Calculated properties

layered LiMoO2 (space group R-3m), (10-10) surface, 8.0 Å film by SOGGA (remark: doubtful: the cells may differ in a second way, such as a distortion that only some of them made, so their differences needn't come from the stated change) → density of states N(E) averaged over approximately EF ± 0.2 eV 0.315 states/eV per atom
Ti5Sb3, (101) film, roughly 7 Å in thickness, outermost Ti sites occupied by Hf by r2SCAN → density of states N(E) averaged over approximately EF ± 0.2 eV 0.880 states/eV per atom
GaInZn2Sr (space group I4mm), (100) facet, t_film = 8.8 Å by PBEsol → density of states N(E) averaged over approximately EF ± 0.2 eV 0.471 states/eV per atom
Nb2Ta6Ti (space group P-3m1), (0001) facet, t_film = 17.0 Å by r2SCAN → density of states N(E) averaged over approximately EF ± 0.2 eV 1.439 states/eV per atom
paramontroseite VO2, (100) facet, t_film = 4.6 Å by PBEsol → density of states N(E) averaged over approximately EF ± 0.2 eV 0.399 states/eV per atom, spin polarization near the Fermi level 97.83 %, maximum spin magnetic moment on a single atom 0.830 Bohr magnetons
Al5Ag4 (space group P-1), (001) facet, t_film = 13.5 Å by r2SCAN (remark: doubtful) → density of states N(E) averaged over approximately EF ± 0.2 eV 0.302 states/eV per atom
TiWSiGe3 (space group C2), (100) facet, t_film = 4.2 Å by r2SCAN+SOC → density of states N(E) averaged over approximately EF ± 0.2 eV 0.501 states/eV per atom
Mo2WTa, (010) film, ca. 9 Å thick, in the ordered crystal's own setting by LDA → density of states N(E) averaged over approximately EF ± 0.2 eV 0.696 states/eV per atom
In3Pd2Ca2 (space group C2/m), (100) facet, t_film = 9.5 Å by r2SCAN → density of states N(E) averaged over approximately EF ± 0.2 eV 0.555 states/eV per atom
CdNaK2F6 (space group I4/m) by PBEsol (remark: doubtful: the average over energy may be far from the value at the Fermi level itself, and can even change the other way) → density of states N(E) averaged over approximately EF ± 0.2 eV 0.935 states/eV per atom
BaAu3Si (space group R3m), (11-20) surface, 16.9 Å film by HSE06 (remark: doubtful: the cells may differ in a second way, such as a distortion that only some of them made, so their differences needn't come from the stated change) → density of states N(E) averaged over approximately EF ± 0.2 eV 0.301 states/eV per atom
Pt5Co (space group Cmmm) by LDA → density of states N(E) averaged over approximately EF ± 0.2 eV 1.437 states/eV per atom, spin polarization near the Fermi level -32.18 %, maximum spin magnetic moment on a single atom 1.996 Bohr magnetons